formula; space group; system; functional; remark; result
InCrHf2(110) surface; P4/mmm; 11.5 Å thick film; DFT (PBEsol); -; calculated band gap 0.0 eV
HgRh4La; F-43m; -; MACE-MPA-0 (machine-learned potential); -; "shear modulus (Hill average) 36.26 GPa; Young's modulus (Hill average) 99.42 GPa; elastic constant C11 169.7 GPa; elastic constant C12 107.7 GPa; elastic constant C44 40.30 GPa; highest zone-centre vibration of the computed cell 223.5 cm⁻¹"
ordered SnS1.5Se0.25Te0.25; Cm; neutral antisite Se on the S sublattice (site 1 of 4), 24-atom cell, chemical potentials of the pure elements; LAK; doubtful: it includes the strain energy of another functional's geometry; formation energy 0.3 eV
BNbO4(110) surface; F-43m; 13.4 Å thick film; DFT-LDA; -; calculated smallest direct gap 1.856 eV
SnLa5Ge2; Fmmm; neutral La-site vacancy (14-fold site), 32-atom cell, chemical potentials of the pure elements; DFT (PBEsol); -; formation energy 1.3 eV
Mg2C(111) surface; Fm-3m; 9.4 Å thick film; GW (G0W0@r2SCAN); -; calculated smallest direct gap 1.543 eV
Fr2WOCl5; I4mm; (100) surface, 3.6 Å film; DFT (PBEsol); -; density of states within about 0.2 eV of the Fermi level 0.534 states/eV per atom
Ta2Pt3S2Se8; P-1; Sb substituting for Ta, 1 in 4; r2SCAN+rVV10; -; density of states within about 0.4 eV of the Fermi level 0.196 states/eV per atom
Au3Sb2(010) surface; Pbam; 4.2 Å thick film; DFT (PBEsol); -; calculated band gap 0.0 eV
AlGa5N6; Pmm2; neutral Ga-site vacancy (site 2 of 3), 48-atom cell, chemical potentials of the pure elements; DFT (PBEsol); -; formation energy 7.6 eV
InSiTeS2; -; sheet; hybrid DFT (HSE06); -; calculated band gap 2.3 eV
LaBaTe2(11-20) surface; R-3m; 11.6 Å thick film; DFT (PBEsol); -; work function 2.5 eV
ordered In0.6Ga0.4As0.2Sb0.8; Cm; -; HISS; -; calculated band gap 0.6 eV
TlAcSe2; R-3m; -; OFR2; doubtful: it includes the strain energy of another functional's geometry; formation energy -1.5 eV/atom
Sn3Pb3S2Se4; P-3m1; -; r2SCAN+rVV10; doubtful: it includes the strain energy of another functional's geometry; formation energy -0.6 eV/atom
antiperovskite Mn4N; Pm-3m; H substitutional on N, site fraction 1/7; DFT (r2SCAN); -; "lattice constant a 3.982 Å; mean distance from the doped site to its 6 nearest neighbours 1.964 Å; change in volume per atom -0.271 %"